DFT results

[optB88-vdW//r²SCAN+rVV10] bare Ru(0001) surface, reaction AlCl3 → AlCl2* + Cl* at a full inhibitor layer of (dimethylamino)trimethylsilane (bound by SiMe3(NMe2) → SiC5H14N* + ½ H2; 1.9 per nm²), simulation cell cross-section 1.57 nm² (remark: not checked against measurements; the inhibitors move aside, over an unknown barrier): reaction energy with the products still adsorbed, referenced to the separated reactants = -1.85 eV
[r²SCAN+rVV10 on r²SCAN geometries] Si (silicon) in Fd-3m, cleavage fracture on a (100) plane decorated with In_Si substitutional defects, indium sheet concentration 1.69/nm², equivalent to 1 in every 4 primitive planar cells, neutral supercell, split at an interlayer distance of 1.36 Å (remark: not checked against measurements): change in relaxed cleavage energy per indium atom (energy of segregation from the crystal to the cleaved surface, negative means embrittlement) = -1.53 eV, relative change in relaxed cleavage energy compared with the pristine crystal = -12.9 %, ideal work of separation to form two relaxed surfaces = 2.79 J/m2